DFT results

Compound; Space group; Case; Functional; Remark; Result; experiment
(100)-oriented tetragonal YFeGe surface; I4/mmm; 4.0 Å film; PBEsol+SOC; -; net spin moment 0.56 Bohr magnetons per atom; -
RaBe2P2; I4/mmm; -; HSE06; -; electron effective mass 0.29 mₑ; -
(100)-oriented monoclinic Ag8In3 surface; C2/m; 13.5 Å film; r2SCAN; -; workfunction 4.11 eV; -
monoclinic Zr2Sn3S5Se5; Cm; -; rVV10; -; average DOS within approximately ±0.4 eV of the Fermi level 0.255 states/eV per atom; -
antifluorite Mg2Ge; Fm-3m; (111) surface, 14.7 Å film; r2SCAN; -; computed min. direct gap 1.312 eV; bulk Mg2Ge (antifluorite, Fm-3m): smallest direct gap = 1.64 eV (E0 transition at k = 0, tentative assignment, electroreflectance)
rhombohedral CaPuO4; R-3m; neutral oxygen monovacancy (V_O) (10-fold site), 24-atom cell, from the pure elements; PBEsol; -; defect formation energy 1.00 eV; -
(001)-oriented orthorhombic CaLa2Zn surface; Immm; 12.3 Å film; r2SCAN; -; γ_surf 0.98 J/m2; -
monoclinic Ta4Mo2C5; C2; -; LDA; -; computed band gap 0.00 eV; -
monoclinic La2ScTiO6; P21/c; -; MACE-MPA-0 (machine-learned potential); without LO-TO splitting; top zone-centre optical mode 563 cm-1; -
orthorhombic Mg2LaNbN4; Pmn21; praseodymium substituting for lanthanum (Pr_La), 1 in 4; r2SCAN; -; "M_tot per cell 2 Bohr magnetons; highest spin moment of any atom 1.896 Bohr magnetons"; -
tetragonal Ru2CoCuAl4; P4mm; -; PBEsol; -; "average DOS within approximately ±0.2 eV of the Fermi level 0.499 states/eV per atom; spin polarization ratio near the Fermi energy 5.10 %; polycrystalline shear modulus in the Voigt-Reuss-Hill approximation 98.89 GPa; Hill-averaged Young's modulus 251.4 GPa; stiffness matrix element C11 274.9 GPa; stiffness matrix element C12 140.3 GPa"; -
(11-20)-oriented trigonal BaCaCu2Si2 surface; P-3m1; 6.1 Å film; AM05; -; γ_surf 1.13 J/m2; -